First-principles data

compound	space group	system	method	volume that one added Ag atom takes up [Å³]	change of the cell's net moment with one Ag atom added [μB]
Hf₃Al₃C₅	No. 194	Agᵢ center	r²SCAN	20.2	0.00
Ru₂Ge₃	No. 116	Agᵢ center	r²SCAN	13.7	0.00
ZnIn₂GeN₄	No. 121	Agᵢ center	r²SCAN	25.8	0.00
wurtzite CdTe	No. 186	Agᵢ center	r²SCAN+rVV10	14.1	0.00